First-principles data

r2SCAN meta-GGA run on LiNiUS3 (P21/m) finished: mean Bader basin volume (Li) = 3.7 Å³, mean Bader basin volume (Ni) = 11.4 Å³, mean Bader basin volume (U) = 19.3 Å³, mean Bader basin volume (S) = 25.8 Å³
r2SCAN meta-GGA run on Pd7Au3In (P1) finished: mean Bader basin volume (Pd) = 15.6 Å³, mean Bader basin volume (Au) = 17.5 Å³, mean Bader basin volume (In) = 14.3 Å³
r2SCAN+rVV10 run on CuPdTe3 (P2_1/m, monoclinic) finished: mean Bader basin volume (Cu) = 17.6 Å³, mean Bader basin volume (Pd) = 18.6 Å³, mean Bader basin volume (Te) = 29.9 Å³
r2SCAN meta-GGA run on Y3Rh4Ge4 (Immm) finished: mean Bader basin volume (Y) = 15.4 Å³, mean Bader basin volume (Rh) = 21.4 Å³, mean Bader basin volume (Ge) = 18.8 Å³
r2SCAN+rVV10 run on C3H8N4O2S (P2_1/c, monoclinic) finished: mean Bader basin volume (C) = 5.9 Å³, mean Bader basin volume (H) = 3.2 Å³, mean Bader basin volume (O) = 17.1 Å³, mean Bader basin volume (N) = 16.5 Å³, mean Bader basin volume (S) = 30.8 Å³
r2SCAN meta-GGA run on Hf2S (dihafnium sulfide) (P6_3/mmc, hexagonal) finished: mean Bader basin volume (Hf) = 19.0 Å³, mean Bader basin volume (S) = 20.1 Å³
r2SCAN meta-GGA run on Li5RhO4 (P2/m, monoclinic) finished: mean Bader basin volume (Li) = 2.8 Å³, mean Bader basin volume (Rh) = 12.4 Å³, mean Bader basin volume (O) = 14.3 Å³
r2SCAN meta-GGA run on Y2ScMg8 (C2/m, monoclinic) finished: mean Bader basin volume (Y) = 24.1 Å³, mean Bader basin volume (Sc) = 20.3 Å³, mean Bader basin volume (Mg) = 25.1 Å³
r2SCAN meta-GGA run on Cu2Ag7 (I4/mmm, tetragonal) finished: mean Bader basin volume (Cu) = 12.5 Å³, mean Bader basin volume (Ag) = 17.0 Å³
r2SCAN meta-GGA run on TaMn2Pd9 (P4/mmm, tetragonal) finished: mean Bader basin volume (Ta) = 12.6 Å³, mean Bader basin volume (Mn) = 11.1 Å³, mean Bader basin volume (Pd) = 16.1 Å³
r2SCAN meta-GGA run on Sc2IrAl (P4/mmm, tetragonal) finished: mean Bader basin volume (Sc) = 10.8 Å³, mean Bader basin volume (Ir) = 26.8 Å³, mean Bader basin volume (Al) = 23.2 Å³
r2SCAN+rVV10 run on BaCu2GeSe4 (I222) finished: mean Bader basin volume (Ba) = 27.3 Å³, mean Bader basin volume (Cu) = 17.1 Å³, mean Bader basin volume (Ge) = 15.1 Å³, mean Bader basin volume (Se) = 31.4 Å³
r2SCAN+rVV10 run on CuTe2 (copper ditelluride) (P-3m1, trigonal) finished: mean Bader basin volume (Cu) = 13.5 Å³, mean Bader basin volume (Te) = 28.1 Å³
r2SCAN meta-GGA run on Cr4Ru (I4/m) finished: mean Bader basin volume (Cr) = 11.8 Å³, mean Bader basin volume (Ru) = 17.8 Å³
r2SCAN+U run on CsFeF3 (Cmmm, orthorhombic) finished: mean Bader basin volume (Cs) = 28.0 Å³, mean Bader basin volume (Fe) = 9.9 Å³, mean Bader basin volume (F) = 13.3 Å³
r2SCAN meta-GGA run on RuCuP (Pmn21) finished: mean Bader basin volume (Ru) = 15.0 Å³, mean Bader basin volume (Cu) = 12.8 Å³, mean Bader basin volume (P) = 14.1 Å³